Calculated properties

Compound  Space group  Functional  Calculated electronic band gap [eV]
Y2SbTe2S  P-3m1  DFT (PBE)  0.00